With transition-state theory on r²SCAN+rVV10 (no better than guessing on published processes), we obtain for the initial uptake of bis(ethylcyclopentadienyl)ruthenium with no inhibitor on amorphous MoO3 with 4.1 OH per nm² (a model of molybdenum's native oxide) versus methylated amorphous SiO2 (a model of SiOCH), with 2.8 Si-CH3 and 1.4 OH per nm² (10 Pa precursor partial pressure) (remark: this method missed its lab check on sticking probabilities; first steps on ideal surfaces, not a film's selectivity; one patch of a glass that a learned potential made; the slab may have a lower form; this approach missed its lab check on selectivity; uptake on SiOCH may be too high) a log10(rate on oxidised Mo / rate on SiOCH) at 350 °C of 10.7.